* palladium(II) oxide chloride (Pd2OCl2) (I4_1/amd), (112)-oriented surface: r2SCAN surface energy per unit area 0.6 J m⁻²
* cubic tin monotelluride, (210)-oriented surface: r2SCAN+rVV10 surface energy per unit area 0.4 J m⁻²
* LaCuGe2 (Cmcm), (111) surface: r2SCAN surface energy per unit area 1.0 J m⁻²
* MoNiB2 (Pnma), (101) surface, no spin: r2SCAN surface energy per unit area 2.9 J m⁻²
* A-type lanthanum(III) oxide, (01-11)-oriented surface: r2SCAN surface energy per unit area 0.8 J m⁻²
* KLa4Ti3NbO15 (P-3), (10-12) surface: r2SCAN surface energy per unit area 1.1 J m⁻²
* zinc-blende GaP (F-43m), (110) surface: r2SCAN surface energy per unit area 0.9 J m⁻² [experiment: surface energy = 1.5 J/m² (single crystal, (110) face, indentation bend fracture)]
* La3Mg2Ag3Cd (Amm2), (131)-oriented surface: r2SCAN surface energy per unit area 0.9 J m⁻²
* ThRu3C (Pm-3m), (221) surface: r2SCAN surface energy per unit area 2.3 J m⁻²
* PrPd6Si4 (P-6m2), (10-11)-oriented surface: r2SCAN surface energy per unit area 1.3 J m⁻²
* cubic tin monophosphide, (100)-oriented surface: r2SCAN surface energy per unit area 0.5 J m⁻²
* magnesium dihydride (MgH2) (I4_1/amd), (100)-oriented surface: r2SCAN surface energy per unit area 0.5 J m⁻²